DFT results

TbOsB2 [Pnma, No. 62]; GGA-PBE; formation energy -0.55 eV/atom
Ra2ZnAs2 [Ibam, No. 72]; r2SCAN+rVV10; computed band gap 0.95 eV
MnCoP8 [C2]; r2SCAN+rVV10; net magnetic moment 0.00 μB/atom
Li2Mo3N2S4 [Cm, No. 8]; HSE; computed least direct gap 1.87 eV
LiNbO3 [I4/m]; HSE; computed band gap 5.76 eV; vs lab value: LiNbO3 (ferroelectric, R3c): optical gap = 3.78 eV (direct, optical absorption)
KAu3O2 [P-3m1, No. 164]; rev-vdW-DF2; density 8.04 g/cm³; energy above competing phases 334 meV/atom
Ti5Sn2S12 [C2/m, No. 12]; r2SCAN+rVV10; computed band gap 0.00 eV
CaCrO2 [P4/mmm]; HSE; computed least direct gap 2.78 eV; density 4.24 g/cm³; energy above competing phases 41 meV/atom
LaBiS3 [Pnma, No. 62]; r²SCAN; volume 25.3 Å³/atom
KNaPdO2 [Imm2]; r2SCAN+rVV10; volume 14.5 Å³/atom
TaO2Cl (tantalum dioxychloride) [Cmcm, No. 63]; an optimally tuned hybrid with spin-orbit coupling; computed band gap 5.20 eV
LiCaCo(OH)6 [R3, No. 146]; r2SCAN+rVV10; formation energy -1.56 eV/atom
NaUF6 [Fm-3m, No. 225]; r²SCAN (remark: the magnetic order is undecided); largest atomic moment 0.87 μB; magnetisation 0.07 T; lead of parallel spins over the best other order 0.0 meV per magnetic atom
FeTiSiO5 [Cc, No. 9]; GGA-PBEsol; formation energy -2.45 eV/atom
Cs3AuPb2Ge2 [Pmmn, No. 59]; r2SCAN+rVV10; shear modulus 6.8 GPa; Young's modulus 18 GPa
Cs2O (caesium oxide) [Fm-3m, No. 225]; r2SCAN+rVV10; net magnetic moment 0.00 μB/atom
LuMnAl [P4122]; r²SCAN; formation energy -0.39 eV/atom
BaSbBr [Pnma, No. 62]; r2SCAN+rVV10; net magnetic moment 0.00 μB/atom
TlCoF4 [P4/nmm, No. 129]; r2SCAN+U; formation energy -2.12 eV/atom
Na2WTcO6 [P21/c, No. 14]; r²SCAN; density 6.23 g/cm³; energy above competing phases 33 meV/atom; cohesive energy 5.45 eV/atom; states at Fermi level 0.10 per eV per atom
Sr2CeZrO6 [P21/c]; r2SCAN+U; formation energy -3.57 eV/atom
Ba2CdH6 [Fm-3m, No. 225]; HSE; computed band gap 2.52 eV
TlFeF4 [P21/c, No. 14]; GGA-PBE; computed least direct gap 1.29 eV
LaNi3B2 [P6/mmm, No. 191]; r²SCAN; shear modulus 60 GPa; Young's modulus 161 GPa